Crystal, Symmetry, System, Functional, Remark, Result
monoclinic AlGaIn2Sb4, "Cm, monoclinic", -, r²SCAN, -, a 14.93 Å; b 4.497 Å; c 7.780 Å; theoretical density 5.251 g/cc; mean nearest-neighbour distance 2.708 Å; angle β between the conventional lattice vectors a and c 100.1 degrees
cubic ordered Zr0.5Ti0.5Ir3, "Fm-3m, cubic", "(1,1) superlattice", revTPSS, -, density of states within about 0.4 eV of the Fermi energy 0.737 states/eV per atom
ZnPbSeTe, -, "ultrathin sheet, bilayer, one layer rotated by 180°, Se directly above Zn", HISS, -, calculated smallest valence-to-conduction band gap at the same k-point 1.892 eV
Bi2TaVO8, P2/c, 2 + 2 superlattice, HSE, -, calculated VBM–CBM gap 3.90 eV
hexagonal NiPtFe, "P-6m2, hexagonal", -, MACE-MPA-0 (machine-learned potential), -, polycrystalline shear modulus in the Voigt-Reuss-Hill approximation 80.75 GPa; Hill-averaged Young's modulus 213.5 GPa; elastic tensor component C11 332.5 GPa; elastic tensor component C12 151.2 GPa; elastic tensor component C13 112.8 GPa; elastic tensor component C33 379.7 GPa
MgGeSbAs, P-4, 2 + 2 superlattice, HSE, -, theoretical density 4.397 g/cc; mean nearest-neighbour distance 2.565 Å; a 6.199 Å; c 11.54 Å; average nearest-neighbor distance around As (CN = 4) 2.557 Å; average nearest-neighbor distance around Sb (CN = 4) 2.706 Å
BSe, -, ultrathin sheet, mBEEF, doubtful: it includes the strain energy of another functional's geometry, E_form -0.19 eV per atom
orthorhombic Cd2HgMgSe4, "P222_1, orthorhombic", "(2,2) superlattice", PET-OMat-S+D3(BJ) (machine-learned potential), -, E_form -0.61 eV per atom
tetragonal Ni2PtCoIr4, "P-4m2, tetragonal", "(2,2) superlattice", r²SCAN, -, calculated VBM–CBM gap 0.00 eV
orthorhombic ordered Mg0.5Cd0.5Te, "Pmmn, orthorhombic", "(2,2) superlattice", GGA-PBEsol, -, calculated VBM–CBM gap 0.00 eV
cubic PbSnW6, "F4_132, cubic", "(2,2) superlattice", PET-OMAD-S (machine-learned potential), -, mean atomic volume 16.8 Å³/atom
tetragonal Co4Ir, "I4/m, tetragonal", -, PBEsol+DMFT, -, maximum long-time d-shell magnetic moment in the paramagnetic phase 0.480 Bohr magnetons; max. instantaneous d moment 1.558 Bohr magnetons; effective mass enhancement 1.776